Simulation summary

NiCuAl2 intermetallic (P4/mmm, no. 123) ((001)-plane biaxial strain: +2%) was studied in optB88-vdW, where its electronic DOS in a window of about ±0.2 eV centered on the Fermi energy equals 0.247 states/eV per atom, its mean magnitude of the group velocity on the Fermi surface equals 9.158 10⁵ m/s, its E(ε) − E(0) equals 4.827 meV atom⁻¹ and its average of the two in-plane principal stresses (tension taken as positive) equals 3.078 GPa.

Within SevenNet-0 (machine-learned potential), Pb6S2SeTe3 (C2/m, no. 12) ((001)-plane biaxial strain: +1.5%) is found to have an E(ε) − E(0) of 2.141 meV atom⁻¹ and an average of the two in-plane principal stresses (tension taken as positive) of 0.740 GPa.

Be2Zn3Se2Te3 (R3m, no. 160) was studied in PET-OMat-S (machine-learned potential), where its heat of formation equals -0.49 eV per atom.

Within HSE06 hybrid DFT, lithium niobate-type MgTiO3 (+2.25% uniaxial strain parallel to [1-100]) is found to have a calculated VBM–CBM gap of 5.14 eV. Experiment gives unstrained MgTiO3 (geikielite, R-3) a band gap of 3.7 eV.

Au3Ni5 intermetallic (I-4m2, no. 119) (spin polarization neglected) was studied in BLYP, where its electronic DOS in a window of about ±0.4 eV centered on the Fermi energy equals 1.950 states/eV per atom.

Within HSE06 hybrid DFT, CsPdO6Br (P312) (+0.75% biaxial strain in the (11-20) plane) is found to have a calculated Eg^dir of 3.235 eV, an E(ε) − E(0) of 0.431 meV atom⁻¹ and an average of the two in-plane principal stresses (tension taken as positive) of 0.792 GPa.

Pd3Co intermetallic (P6_3/mmc, no. 194) ((0001)-plane biaxial strain: -0.75%) was studied in DFT (PBEsol), where its E(ε) − E(0) equals 1.699 meV atom⁻¹ and its average of the two in-plane principal stresses (tension taken as positive) equals -2.760 GPa.

C2As2F12N2Te4 (P2_1/c, no. 14) (at a pressure of 2 GPa) was studied in HSE06+D3(BJ) (remark: doubtful), where its harmonic average of the effective mass of holes over crystal directions equals 2.997 m_e.

Rh8Ge (I4/mmm) (+3% biaxial strain in the (110) plane) was studied in TM, where its electronic DOS in a window of about ±0.2 eV centered on the Fermi energy equals 1.410 states/eV per atom.

Ba2Mo2PO5 (P4/mmm, no. 123) was studied in PBEsol+DMFT, where its calculated VBM–CBM gap equals 0.00 eV.

Within SCAN, Fe3Pt intermetallic (Cmmm, no. 65) (with the lattice vectors of Fe3Ni) is found to have an electronic DOS in a window of about ±0.2 eV centered on the Fermi energy of 0.754 states/eV per atom, a mean magnitude of the group velocity on the Fermi surface of 3.813 10⁵ m/s, a DOS spin polarization near EF of -20.59 % and a maximum local spin moment of 2.700 μB. Measurements on unstrained Fe3Pt (ordered fcc, Pm-3m) find an ordered moment of 2.7 μB (for Fe).

Within WC, Ga4Al2As3Bi3 (P3m1) is found to have a heat of formation of -0.08 eV per atom.